B3LYP-D4/C-PCM with 12 explicit outer waters run on [Ga(C₄H₅O₆)(H₂O)₅]²⁺ in aqueous solution, octahedral, singlet, ligand bound by 1 carboxyl O, protonated at alcohol O ×2 and carboxyl O; ligand, in any protonation state: L-tartrate finished: dav(Ga–O_carboxyl) = 1.982 angstrom, mean Ga–O(H2O) bond length = 2.001 angstrom, number of hydrogen bonds accepted from the solute by outer-shell water molecules = 10, number of solute–outer water hydrogen bonds with the solute as acceptor = 2
RPBE//rev-vdW-DF2 run on the reaction SiH2I* → SiHI* + H* on Si-terminated ZrSi2(021) (axes c < a < b) finished: reaction barrier measured from the adsorbed reactant = 0.52 eV
r²SCAN ΔSCF on r²SCAN+rVV10 geometries run on dried amorphous SiO2, with strained, exposed Si and 1.4 free OH per nm², C atom (in C8H24N4Ta; bonded to 3 H and N; one of 8 alike) of reacted Ta(NMe2)5 (split into C8H24N4Ta (on O) and C2H6N (on Si)), coverage 0.69 per nm² (remark: its lab check passed, but had no case like this; one small patch, and a learned potential made the glass; the surface is metastable, as it has a lower form; other products may be lower) finished: C 1s binding energy (referenced to the vacuum level of the adsorbate-free surface, calibrated to one measured line) = 290.87 eV
rev-vdW-DF2 run on Mo(110) with adsorbed CH₃NC finished: shortest C-Mo distance (adsorbate C, surface Mo) = 2.02 angstrom, shortest N-Mo distance (adsorbate N, surface Mo) = 2.21 angstrom, longest intra-adsorbate C-N bond length = 1.48 angstrom, intra-adsorbate C–H bond length = 1.10 angstrom
LAK on r²SCAN geometries run on amorphous In-Ga mixed oxide with a molar In-to-Ga ratio of 1:5, O atom (bonded to 3 Ga at 1.83 to 2.05 Å), pristine structure from quench run 2 (remark: such values missed their lab check; a learned potential made the glass) finished: electric quadrupole coupling constant C_Q of the O-17 nucleus = 5.39 MHz
ωB97M-V//ωB97X-D3(BJ) run on gas-phase dissociation Hf(MeCp) → Hf + MeCp (remark: not checked against measurements; an atom's spin-orbit lowering may be too small) finished: dissociation energy at 0 K = 4.14 eV
r²SCAN + one-dimensional multiphonon theory with HSE06 coupling run on monoclinic Ga₂O₃, nitrogen at the oxygen position (NO), O site type: 4 × Ga at mean 2.01 Å, spin polarization 1 μB at q = 0 and 0 μB at q = -1, metastable minimum used for q = 0 (remark: the host also self-traps holes; from an extrapolated curve; near or past the s-wave limit, so it only shows fast capture; such values missed their lab check badly, and real capture can be far faster) finished: hole trapping cross-section at 300 K, direct multiphonon mechanism, trap charge -1 before capture = 4.7e-13 cm²
HSE06-D3//r²SCAN+rVV10 run on BMe3 adsorbed on bare Si(100), with buckled dimers (p(2×2)), coverage 0.85 per nm², reacted: split into BC2H6 (on Si) and CH3 (on Si), 1 B-C bond opened (remark: the same calculation in r2SCAN+rVV10 missed its lab check; other products may be lower) finished: reactive adsorption energy from the gas (negative if exothermic) = -2.19 eV
r²SCAN+rVV10 run on w-Al₀.₆₇Sc₀.₃₃N:Y with Y at 16.7% of cation sites, (0001) growth plane, -1% biaxial strain, one quasi-random Al₂₄Sc₁₆Y₈N₄₈ simulation cell, free of domain walls (remark: not checked against measurements) finished: elastic modulus C11 = 258 GPa, elastic modulus C12 = 153 GPa, elastic modulus C13 = 132 GPa, elastic modulus C33 = 182 GPa, elastic modulus C44 = 87 GPa
r²SCAN on HSE06 geometries run on beta-Si₃N₄, complex of carbon at the silicon position and carbon at the silicon position (CSi–CSi), charge +1, spin 1/2, about Cs symmetry, nucleus: N with 1 C at 1.53 Å and 2 Si at 1.76 to 1.77 Å, 2.41 Å from the atom with the most spin, mean of 2 alike (remark: in a test radical the isotropic part was over 25% off the all-electron value) finished: isotropic ¹⁴N hfcc = 10.7 MHz, ¹⁴N anisotropic hyperfine constant b (A∥ = a + 2b) = 2.41 MHz
DFT-r2SCAN run on amorphous phase of In-Ga-Zn-O with 2:3:1 cation stoichiometry, Ga atom (bonded to 4 O; 3.57 Å from the defect) at an O vacancy (charge +2; the missing O was bonded to 2 Ga and 1 Zn; nearest metals Zn at 1.6 Å, Ga at 2.4 Å, Ga at 2.7 Å, Zn at 3.5 Å and Ga at 3.5 Å) (remark: such values missed their lab check; a learned potential made the glass; the sign means little, as η is near 1) finished: ⁷¹Ga QCC (C_Q) = -19.3 MHz, electric field gradient asymmetry parameter = 0.95
r²SCAN-D4//ωB97X-D3(BJ) run on the gas-phase dissociative electron attachment e⁻ + Si(iPr)4 → Si(iPr)3⁻ + iPr (remark: not checked against measurements) finished: 0 K thermochemical limit for the reaction = 2.16 eV
HSE06 on r²SCAN geometries run on amorphous InGaZnO4 of low density (4.75 g/cm³), Ga atom (bonded to 4 O; 3.48 Å from the defect) at an O vacancy holding one H (charge -1; as H on metal; the missing O was bonded to 1 In, 2 Ga and 1 Zn; nearest metals Ga at 1.9 Å, Ga at 2.2 Å, In at 2.3 Å, Ga at 2.9 Å and Zn at 3.0 Å) (remark: such values missed their lab check; a learned potential made the glass; metals trap two of the electrons, and in HSE06 such forms are almost never as stable as charge +1; the sign means little, as η is near 1) finished: ⁷¹Ga QCC (C_Q) = -12.3 MHz
ωB97M-V with measured sublimation enthalpies and rev-vdW-DF2's formation energy of the solid run on reaction Sc(MeCp)3(g) + 3 Al(CH3)3(g) → Al3Sc(s) + 3 cyclo[C(CH2)CHCHCHCH](g) + 9/2 C2H4(g) + 6 H2(g) (remark: this method missed its lab check) finished: reaction enthalpy at 298 K = 10.19 eV
ωB97M-V//ωB97X-D3(BJ) run on anion dissociation (TaClBr₂⁻ → TaBr₂⁻ + Cl, gas phase) (remark: not checked against measurements; a ground state's spin is unsure) finished: dissociation energy D_0 = 4.53 eV
a collision-limit estimate on PBE0-D3(BJ) run on the gas-phase reaction Si(NEt2)4 → Si(NEt2)3 + NEt2 (remark: not checked against measurements) finished: log10 of an upper bound on the high-pressure rate constant in s⁻¹ at 200 °C = -19.7, log10 of an upper bound on the high-pressure rate constant in s⁻¹ at 300 °C = -12.4, log10 of an upper bound on the high-pressure rate constant in s⁻¹ at 400 °C = -7.4